According to r²SCAN-D4//ωB97X-D3(BJ), the gas-phase dissociative ionization e⁻ + Cu(acac)(PF3) → Cu(PF3)⁺ + acac + 2 e⁻ (acac: acetylacetonato) (remark: not checked against measurements) has a thermochemical onset at 0 K of 11.35 eV.